r2SCAN run on an O vacancy near the interface of amorphous Al2O3 on amorphous InGa3Zn2O8, 3.2 Å into the amorphous Al2O3 from interface 1, at a site bonded to 4 Al (remark: one site in one model; a lower structure may be missing; the same calculation in HSE06 missed its lab check) finished: spacing of the (q/q−1) and (q+1/q) charge transition levels, U_eff = ε(q/q−1) − ε(q+1/q), at q = +1 = -0.26 eV
DD-PBE0 run on one N atom replacing one O atom in a-InGaZnO4 at a reduced density of 4.75 g/cm³, where the removed O had bonds to Ga (1.88 Å), Zn (2.01 Å) and In (2.26 and 2.45 Å) (remark: a learned potential made the glass; not checked against measurements, and a related check on crystals missed; a single hole may be bound too weakly; one site in one model) finished: effective correlation energy U_eff = -0.56 eV
HSE06 run on an O vacancy near the interface of HfO2 on Si(001), 2.7 Å into the amorphous HfO2 from interface 1, the upper (001) face of Si against HfO2, at a site bonded to 3 Hf (remark: one site in one model; a nearby site is lower; a lower state of another sort isn't counted; not converged with the cell's size; a lower structure may be missing; this method missed its lab check) finished: spacing of the (q/q−1) and (q+1/q) charge transition levels, U_eff = ε(q/q−1) − ε(q+1/q), at q = +1 = -0.34 eV
r2SCAN run on an interstitial O2 molecule in amorphous In-Ga-Zn oxide (In:Ga:Zn = 5:1:6), at a site beside a void where it rests at charge 0 as a triplet O2 molecule, with O bonded to Zn at 2.33 Å, and O bonded to In at 2.56 Å (remark: a learned potential made the glass; not checked against measurements, and a related check on crystals missed; one site in one model; includes a lasting rearrangement of the glass) finished: effective correlation energy U_eff = 0.42 eV
HSE06 (relaxed in HSE06) run on substitutional N on the O site in amorphous In-Ga-O (In:Ga = 1:5), O site, originally CN = 3 with r(O–Ga) = 1.87, 1.94 Å and r(O–In) = 2.16 Å (remark: a learned potential made the glass; not checked against measurements, and a related check on crystals missed; one site in one model; includes a lasting rearrangement of the glass) finished: effective correlation energy U_eff = -0.40 eV
HISS run on O interstitial in amorphous In-Ga-Zn-O (In:Ga:Zn = 1:3:2), where the defect of charge 0 is a peroxide species, first O coordinated to Ga at 1.87 Å and Zn at 2.06 and 2.44 Å, second to Zn at 1.94 and 1.99 Å (remark: a learned potential made the glass; not checked against measurements, and a related check on crystals missed; a single hole may be bound too weakly; one site in one model) finished: effective correlation energy U_eff = -1.72 eV
HSE06 (relaxed in HSE06) run on N on O's site in amorphous In2O3, at an O site originally bonded to In at 2.06 Å, In at 2.08 Å, In at 2.19 Å, In at 2.24 Å (remark: a learned potential made the glass; not checked against measurements, and a related check on crystals missed; one site in one model) finished: effective correlation energy U_eff = -0.37 eV
HISS run on O interstitial in amorphous In-Ga-Zn-O (In:Ga:Zn = 2:1:1), site with a peroxide configuration at q = 0, one O bonded to two In (2.12, 2.22 Å), the other to Zn (2.01 Å) and In (2.16 Å) (remark: a learned potential made the glass; not checked against measurements, and a related check on crystals missed; a single hole may be bound too weakly; one site in one model) finished: effective correlation energy U_eff = -1.47 eV
TASK run on a Si dangling bond (backed by two O and one Si) near the interface of SiO2 on Si(111), 1.4 Å into the amorphous SiO2 from interface 1 (remark: one site in one model; the same calculation in HSE06 missed its lab check) finished: spacing of the (q/q−1) and (q+1/q) charge transition levels, U_eff = ε(q/q−1) − ε(q+1/q), at q = 0 = 1.23 eV
DD-PBE0 run on interstitial O in non-crystalline In-Ga oxide of metal ratio In:Ga = 1:1, at a site where it rests at charge 0 as a peroxide ion, with O bonded to Ga at 1.89 Å, In at 2.21 Å, and O bonded to In at 2.15 Å, Ga at 2.27 Å, In at 2.37 Å (remark: a learned potential made the glass; not checked against measurements, and a related check on crystals missed; a single hole may be bound too weakly; one site in one model) finished: effective correlation energy U_eff = -0.25 eV
r2SCAN run on single O2 molecule in an interstitial position in amorphous Ga2O3, site beside a cavity, triplet O2 when q = 0, no metal–O bond at either end (remark: a learned potential made the glass; not checked against measurements, and a related check on crystals missed; one site in one model) finished: effective correlation energy U_eff = 0.10 eV
r2SCAN run on O_i point defect near the interface of a-SiO2 on a-InGaZnO4, 6.2 Å inside amorphous InGaZnO4 from interface 2, coordinated by 1 In, 1 O and 1 Zn in the +2 charge state and by 2 Ga, 1 In and 1 Zn in the -2 state (remark: one site in one model; the defect moves or rebonds away from this site; not converged with the cell's size; an unsure charge correction; the same calculation in HSE06 missed its lab check) finished: spacing of the (q/q−1) and (q+1/q) charge transition levels, U_eff = ε(q/q−1) − ε(q+1/q), at q = +1 = -0.15 eV
HISS run on O-vacancy defect near the interface of an amorphous Al2O3 film on amorphous InGaZn4O7, 1.0 Å from interface 1 in a-InGaZn4O7, coordinated by 1 Al, 2 Ga and 1 Zn (remark: one site in one model; not converged with the cell's size; a lower structure may be missing; the same calculation in HSE06 missed its lab check) finished: spacing of the (q/q−1) and (q+1/q) charge transition levels, U_eff = ε(q/q−1) − ε(q+1/q), at q = +1 = -1.49 eV
r2SCAN run on C vacancy near the SiO2/4H-SiC(0001) and (000-1) interfaces, 3.8 Å deep in 4H-SiC from interface 1, SiO2 on the (0001) Si face, 4-fold Si-coordinated site (remark: one site in one model; the same calculation in HSE06 missed its lab check) finished: spacing of the (q/q−1) and (q+1/q) charge transition levels, U_eff = ε(q/q−1) − ε(q+1/q), at q = +1 = 0.34 eV, spacing of the (q/q−1) and (q+1/q) charge transition levels, U_eff = ε(q/q−1) − ε(q+1/q), at q = 0 = 0.77 eV, spacing of the (q/q−1) and (q+1/q) charge transition levels, U_eff = ε(q/q−1) − ε(q+1/q), at q = -1 = 0.12 eV
r2SCAN run on interstitial H near the interface of HfO2/SiO2 on Si(110), 0.1 Å into the amorphous SiO2 from interface 3, the second interface of SiO2 with HfO2, bonded to 1 O at charge +1, bonded to 2 Hf at charge -1 (remark: one site in one model; the same calculation in HSE06 missed its lab check) finished: spacing of the (q/q−1) and (q+1/q) charge transition levels, U_eff = ε(q/q−1) − ε(q+1/q), at q = 0 = -2.50 eV
HSE06 run on H_i near the Si3N4/Al0.25Ga0.75N interface, both polar faces of Al0.25Ga0.75N, 5.0 Å into the amorphous Si3N4 from interface 1, the metal face, (0001), of Al0.25Ga0.75N against Si3N4, bonded to 1 N at charge +1, bonded to 1 Si at charge -1 (remark: one site in one model; its depth differs with its charge; this method missed its lab check) finished: spacing of the (q/q−1) and (q+1/q) charge transition levels, U_eff = ε(q/q−1) − ε(q+1/q), at q = 0 = -3.31 eV
HSE06 (relaxed in HSE06) run on (O2)_i in a-InZnO (In:Zn = 1:2), at a site beside a void where it rests at charge 0 as a triplet O2 molecule, with O bonded to no metal, and O bonded to Zn at 2.34 Å, Zn at 2.44 Å (remark: a learned potential made the glass; not checked against measurements, and a related check on crystals missed; one site in one model; includes a lasting rearrangement of the glass) finished: effective correlation energy U_eff = 0.40 eV
HISS run on O interstitial in amorphous In-Ga-Zn-O (In:Ga:Zn = 4:2:3), at a site where it rests at charge 0 as a peroxide ion, with O bonded to Ga at 1.96 Å, In at 2.19 Å, and O bonded to In at 2.09 Å, Zn at 2.19 Å, In at 2.64 Å (remark: a learned potential made the glass; not checked against measurements, and a related check on crystals missed; a single hole may be bound too weakly; one site in one model; includes a lasting rearrangement of the glass) finished: effective correlation energy U_eff = -0.45 eV
HSE06 run on H_i point defect near the interface of a-ZrO2 on a-Al2O3, depth of 2.8 Å in amorphous ZrO2 from interface 1, 1 O neighbor(s) in charge state +1, 2 Zr neighbor(s) in charge state -1 (remark: one site in one model; the H stays a proton, with its electrons on the stack's own atoms; its depth differs with its charge; this method missed its lab check) finished: spacing of the (q/q−1) and (q+1/q) charge transition levels, U_eff = ε(q/q−1) − ε(q+1/q), at q = 0 = -1.43 eV
HSE06 (relaxed in HSE06) run on (O2)_i in a-GaZnO (Ga:Zn = 2:1), cavity-adjacent site, triplet η¹-O2 on Zn when q = 0, r(Zn–O) = 2.34 Å, terminal O not metal-coordinated (remark: a learned potential made the glass; not checked against measurements, and a related check on crystals missed; one site in one model; includes a lasting rearrangement of the glass) finished: effective correlation energy U_eff = 0.49 eV
r2SCAN run on interstitial H near the interface of amorphous HfO2 on amorphous InGa3Zn2O8, 3.8 Å into the amorphous HfO2 from interface 2, bonded to 1 O at charge +1, bonded to 3 Hf at charge -1 (remark: one site in one model; includes a wider rearrangement of the stack; the same calculation in HSE06 missed its lab check) finished: spacing of the (q/q−1) and (q+1/q) charge transition levels, U_eff = ε(q/q−1) − ε(q+1/q), at q = 0 = -3.30 eV
DD-PBE0 run on substitutional N on the O site in amorphous Ga-Zn-O (Ga:Zn = 1:5), O site, d(O–Zn) = 1.89, 1.94, 1.96, 2.19 Å in the pristine structure (remark: a learned potential made the glass; not checked against measurements, and a related check on crystals missed; a single hole may be bound too weakly; one site in one model) finished: effective correlation energy U_eff = -0.03 eV
HSE06 run on O monovacancy close to the am-Al2O3/beta-Ga2O3(-201) heterointerface, z = 3.4 Å into a-Al2O3 (z = 0 at interface 2), bonding neighbors: 3 Al (remark: one site in one model; a nearby site is lower; a lower state of another sort isn't counted; a lower structure may be missing; this method missed its lab check) finished: spacing of the (q/q−1) and (q+1/q) charge transition levels, U_eff = ε(q/q−1) − ε(q+1/q), at q = +1 = -0.95 eV
r2SCAN run on a Ge dangling bond (backed by three Ge) near the interface of GeO2 on Ge(001) (model 2), 2.3 Å into the Ge from interface 1 (remark: one site in one model; the same calculation in HSE06 failed its lab check on Si and SiC) finished: spacing of the (q/q−1) and (q+1/q) charge transition levels, U_eff = ε(q/q−1) − ε(q+1/q), at q = 0 = 0.22 eV
HISS run on (O2)_i in a-InZnO (In:Zn = 1:3), mean over near-void sites (remark: a learned potential made the glass; not checked against measurements, and a related check on crystals missed) finished: effective correlation energy U_eff = 0.46 eV
HSE06 (relaxed in HSE06) run on interstitial O in amorphous In-Ga oxide (In:Ga = 2:1), at a site where it rests at charge 0 as a peroxide ion, with O bonded to In at 2.12 Å, In at 2.19 Å, and O bonded to In at 2.22 Å, In at 2.25 Å, In at 2.35 Å (remark: a learned potential made the glass; not checked against measurements, and a related check on crystals missed; one site in one model) finished: effective correlation energy U_eff = -1.39 eV
HSE06 run on N on O's site in amorphous In-Zn oxide (In:Zn = 1:1), at an O site originally bonded to Zn at 1.93 Å, Zn at 1.95 Å, In at 2.05 Å, Zn at 2.18 Å (remark: a learned potential made the glass; not checked against measurements, and a related check on crystals missed; a single hole may be bound too weakly; one site in one model) finished: effective correlation energy U_eff = -0.15 eV
HISS run on interstitial O in non-crystalline In-Zn oxide of metal ratio In:Zn = 1:5, at a site where it rests at charge 0 as a peroxide ion, with O bonded to Zn at 1.99 Å, In at 2.21 Å, and O bonded to Zn at 2.03 Å, In at 2.20 Å, In at 2.47 Å (remark: a learned potential made the glass; not checked against measurements, and a related check on crystals missed; a single hole may be bound too weakly; one site in one model; includes a lasting rearrangement of the glass) finished: effective correlation energy U_eff = -1.40 eV
r2SCAN run on N_O defect in a-In-Ga-Zn-O with a cation ratio of In:Ga:Zn = 1:1:4, parent site O, CN = 3: Ga (1.83 Å), Zn (1.98 Å), In (2.05 Å) (remark: a learned potential made the glass; not checked against measurements, and a related check on crystals missed; a single hole may be bound too weakly; one site in one model) finished: effective correlation energy U_eff = 0.38 eV
HSE06 run on a Ge dangling bond (backed by two Si and one Ge) near the interface of SiO2 on relaxed Si0.75Ge0.25(001), 0.9 Å into the Si0.75Ge0.25 from interface 1 (remark: one site in one model; this method failed its lab check on Si and SiC) finished: spacing of the (q/q−1) and (q+1/q) charge transition levels, U_eff = ε(q/q−1) − ε(q+1/q), at q = 0 = 0.75 eV
r2SCAN run on near-interface Si dangling bond with three C back-bonds at Al2O3/4H-SiC(0001), 0.9 Å into the 4H-SiC from its (0001) silicon-face interface with Al2O3 (interface 1) (remark: one site in one model; the same calculation in HSE06 failed its lab check) finished: spacing of the (q/q−1) and (q+1/q) charge transition levels, U_eff = ε(q/q−1) − ε(q+1/q), at q = 0 = 1.01 eV
HSE06 run on O-vacancy defect near the interface of an amorphous Hf0.5Zr0.5O2 film on amorphous SiO2, z = 5.6 Å into a-Hf0.5Zr0.5O2 (z = 0 at interface 1), bonding neighbors: 3 Zr (remark: one site in one model; not converged with the cell's size; a lower structure may be missing; this method missed its lab check) finished: spacing of the (q/q−1) and (q+1/q) charge transition levels, U_eff = ε(q/q−1) − ε(q+1/q), at q = +1 = 0.24 eV